DFT results

Within HSE06, scheelite-type uranium(IV) silicate is found to have a total magnetic moment per atom of 0.33 μB/atom. W$_{3}$Si$_{5}$C$_{8}$ in Pm, no. 6 was studied in HSE06, where its electronic DOS in a window of about ±0.4 eV centered on the Fermi energy equals 0.253 states/eV per atom. Within r2SCAN+SOC, Nb$_{6}$WIr in Amm2, no. 38 is found to have an electronic DOS in a window of about ±0.4 eV centered on the Fermi energy of 0.650 states/eV per atom. Zr$_{3}$Ru$_{2}$Si$_{4}$ (010) in C2/m, no. 12 (slab thickness = 4.0 Å) was studied in HSE06, where its electronic DOS in a window of about ±0.2 eV centered on the Fermi energy equals 0.516 states/eV per atom. UAs2 in Pnma was studied in r2SCAN, where its total magnetic moment per atom equals 0.68 μB/atom. Within r2SCAN, Pt$_{3}$AgGa$_{2}$ (110) in P4/mmm, no. 123 (slab thickness = 6.1 Å) is found to have an average nearest-neighbour interatomic distance of 2.578 Å, a z$_{max}$ − z$_{min}$ of the slab's atomic positions of 4.722 Å and a smallest interatomic separation of 2.455 Å. Within HISS, Ag$_{4}$CuZn$_{5}$ (101) in P4/mmm, no. 123 (slab thickness = 11.5 Å) is found to have an E$_{vac}$ − E$_{F}$ of 4.27 eV. Within r2SCAN+rVV10, MnCoPt$_{2}$Ni$_{2}$ in P2/m, no. 10 (remark: doubtful: it includes the strain energy of another functional's geometry) is found to have a formation energy from the elements of -0.21 eV atom⁻¹.